Computed values

phonons alone in PBEsol, at 300 K run on NaCa3N (space group R3m, #160) finished: electronic mean free path ℓ at T = 300 K = 24.5 nm
phonons alone in PBEsol, at 300 K run on ThCr2Si2-type SrCo2Si2 (space group I4/mmm) finished: electronic mean free path ℓ at T = 300 K = 10.9 nm
phonons alone in PBEsol, at 300 K run on RhAuZn2 (space group P4/mmm, #123) finished: electronic mean free path ℓ at T = 300 K = 19.7 nm
phonons alone in PBEsol, at 300 K run on Sc2H3 (space group P-4m2, #115) finished: electronic mean free path ℓ at T = 300 K = 7.7 nm